| formula | case | functional | conduction band minimum below the vacuum level [eV] |
|---|---|---|---|
| CdSeMoO6 | nanosheet | GGA-PBEsol | 5.10 |
| BiSb3S6 | nanosheet | optB88-vdW | 5.57 |